## substitutional Cl at the O site in a-InGaZnO with In:Ga:Zn = 3:1:1, at an O site originally bonded to In at 2.06 Å, In at 2.06 Å, In at 2.17 Å, Fermi level at the conduction band minimum, against ½Cl2 and ½O2
DD-PBE0 results
remark: a learned potential made the glass; not checked against measurements; one site in one model; includes a lasting rearrangement of the glass
formation energy in charge state -1: 1.81 eV

## Ru(CO) adsorbed on Ru/Si-terminated CsCl-type RuSi(110)
rev-vdW-DF2 results
remark: this method missed its lab check
formation energy relative to Ru(s), CH4(g), H2O(g) and H2(g): 2.59 eV

## substitutional F at the O site in a-InGaZnO with In:Ga:Zn = 5:1:6, at an O site originally bonded to Zn at 1.99 Å, In at 2.05 Å, Zn at 2.12 Å, In at 2.31 Å, Fermi level at the conduction band minimum, against ½F2 and ½O2
HSE06 (relaxed in HSE06) results
remark: a learned potential made the glass; not checked against measurements; one site in one model; includes a lasting rearrangement of the glass
formation energy in charge state -1: 1.00 eV

## CH3N(C)CH2CO* on Ni(111)
r2SCAN+rVV10//rev-vdW-DF2 results
remark: the same calculation in rev-vdW-DF2 missed its lab check
formation energy referenced to gas-phase CH4, NH3, H2O and H2: 5.18 eV

## absorbed moisture (a single H2O, molecular or as two -OH groups) in amorphous indium-gallium-zinc oxide with a metal atom ratio of 1:3:2, at a site beside a void where it rests at charge 0 as two hydroxyls, with O bonded to Ga at 1.94 Å, In at 2.32 Å, and O bonded to Ga at 1.89 Å, In at 2.17 Å, Fermi level at the conduction band minimum, against water vapour
HISS results
remark: a learned potential made the glass; not checked against measurements, and a related check on crystals missed; without dispersion; one site in one model
formation energy in charge state 0: -0.61 eV

## fluorine substituting for oxygen in amorphous InGaZnO4 with a low density of 5.24 g/cm³, at an O site originally bonded to Ga at 1.84 Å, Ga at 1.84 Å, Zn at 2.04 Å, Fermi level at the conduction band minimum, against ½F2 and ½O2
DD-PBE0 results
remark: a learned potential made the glass; not checked against measurements; one site in one model
formation energy in charge state +1: 0.12 eV

## CH3NC(CH3)NC adsorbed on the Co/Si-terminated CoSi(100) surface
rev-vdW-DF2 results
remark: this method missed its lab check
E_f [CH4(g)/NH3(g)/H2(g) reference]: 4.50 eV

## SiH2* on Ru(10-11)
rev-vdW-DF2 results
remark: this method missed its lab check; some starts fell apart, so it may be short-lived
formation energy (reference species: SiH4(g), H2(g)): -2.20 eV